At the TM level, a neutral Se vacancy in Ga₃Se₄ in P4̄3m (28-site supercell, μ_Se at the Se-rich limit) (remark: doubtful: it includes the strain energy of another functional's geometry) shows a formation energy of -0.81 eV.
According to rev-vdW-DF2, a neutral Cu vacancy in ZrCuGa in Imm2 (supercell size: 24 atoms, reference: pure elements) (remark: doubtful: it includes the strain energy of another functional's geometry) has a formation energy of 1.49 eV.
According to LDA, a neutral Se-on-S antisite (site 4 of 5) in Mg₂Pb₅S₅Se₂ in Cm (supercell size: 42 atoms, reference: pure elements) (remark: doubtful: it includes the strain energy of another functional's geometry) has a formation energy of 0.18 eV.
At the r²SCAN+rVV10 level, a neutral N vacancy (site 1 of 3) in ZrNb2N3 in P-6m2 (48-atom cell, from the pure elements) shows a formation energy of 3.61 eV.
According to PET-OMat-S (machine-learned potential), a neutral Zr vacancy (site 1 of 3) in Zr₂S₃ in C2/m (30-site supercell, μ_S at the S-rich limit) has a formation energy of -1.17 eV.
At the HSE06 level, a neutral Cl-on-Se antisite in a sheet of ScSeCl (36-atom cell, from the pure elements) (remark: doubtful: it includes the strain energy of another functional's geometry) shows a formation energy of 0.48 eV.
According to r2SCAN, a neutral Te-on-Bi antisite in Sr₂Bi₂O₂Te₃ in C2/m (supercell size: 27 atoms, reference: pure elements) has a formation energy of 1.68 eV.
At the PET-OMat-S (machine-learned potential) level, a neutral Zr vacancy (14-fold site) in Zr₂Ga in P6₃/mmc (36-site supercell, μ_Ga at the Ga-rich limit) shows a formation energy of 0.50 eV.
At the PBEsol level, neutral interstitial H in Y₂Pd₂Al in P4/mbm (supercell size: 30 atoms, reference: pure elements) shows a formation energy of -0.41 eV.
At the SevenNet-l3i5 (machine-learned potential) level, a neutral Co-on-Zr antisite (next to 8 Co and 6 Zr) in Zr₃Co₂Zn in P4/mmm (supercell size: 24 atoms, reference: pure elements) shows a formation energy of 0.62 eV.
At the HSE06 level, a neutral Rh vacancy in Ti₂Rh in Cmcm (36-site supercell, μ_Ti at the Ti-rich limit) (remark: doubtful: it includes the strain energy of another functional's geometry) shows a formation energy of 0.93 eV.
At the r²SCAN+rVV10 level, a neutral Ti vacancy (site 3 of 3) in Ti₅Pt₃Ni₂Ge₅ in C2 (supercell size: 30 atoms, reference: pure elements) (remark: doubtful: it includes the strain energy of another functional's geometry) shows a formation energy of 4.51 eV.
At the MACE-MPA-0 (machine-learned potential) level, a neutral Pd-on-Co antisite in V₆CoPd in Pm3̄ (supercell size: 32 atoms, reference: pure elements) shows a formation energy of 0.18 eV.
According to LDA, a neutral Sn vacancy in Sr2Cu4SnGe3 in P-4m2 (40-atom cell, from the pure elements) (remark: doubtful: it includes the strain energy of another functional's geometry) has a formation energy of 1.77 eV.
According to rVV10, neutral interstitial F in W₂Re₂SSe₇ in P1 (supercell size: 24 atoms, reference: pure elements) has a formation energy of -2.12 eV.
At the PBEsol level, a neutral Al vacancy (14-fold site) in CoNi₂Cu₃Al₆ in Cmmm (supercell size: 24 atoms, reference: pure elements) shows a formation energy of 2.19 eV.
At the r²SCAN+rVV10+SOC level, a neutral Mo-on-Ag antisite in NbMo₅PtAg in Pmm2 (supercell size: 32 atoms, reference: pure elements) (remark: doubtful: it includes the strain energy of another functional's geometry) shows a formation energy of -1.48 eV.
According to r2SCAN, a neutral Ag vacancy (12-fold site) in Ca₆Ag₁₆N in Im3̄m (supercell size: 46 atoms, reference: pure elements) has a formation energy of 0.89 eV.
According to r2SCAN, a neutral Zn vacancy (site 1 of 5) in Mg2CdZn5O8 in P3m1 (64-atom cell, from the pure elements) has a formation energy of 6.28 eV.
According to PBEsol, a neutral Al vacancy in GaAlS₂Se in Cm (supercell size: 30 atoms, reference: pure elements) has a formation energy of 4.74 eV.
According to r2SCAN, a neutral Te vacancy (6-fold site) in a sheet of ScTe₃ (32-site supercell, μ_Sc at the Sc-rich limit) (remark: doubtful) has a formation energy of -0.97 eV.
According to PBEsol, a neutral Se vacancy (next to 1 Pb and 5 Sn) in PbSn₄Se₅ in C2/m (supercell size: 30 atoms, reference: pure elements) has a formation energy of 2.11 eV.
At the MS1 level, a neutral Cd-on-Sr antisite in Rb₂SrCdAs₂ in P4̄m2 (supercell size: 24 atoms, reference: pure elements) (remark: doubtful: it includes the strain energy of another functional's geometry) shows a formation energy of 1.55 eV.
According to HSE06, a neutral As-on-Ga antisite (site 3 of 4) in In₂Ga₄PAs₅ in P3m1 (supercell size: 36 atoms, reference: pure elements) (remark: doubtful: it includes the strain energy of another functional's geometry) has a formation energy of 2.34 eV.